Simulation summary

With DD-PBE0 on HSE06 geometries, we obtain for the point defect Cr_Al in w-aluminium nitride (charge -2, spin 5/2, about C3v symmetry, nucleus: Al with 4 N at 1.87 to 1.90 Å, 5.3 Å from the atom with the most spin, mean of 6 alike) a ²⁷Al quadrupolar coupling constant of 2.18 MHz and a Voronoi spin population of the atom of 0.002 electrons.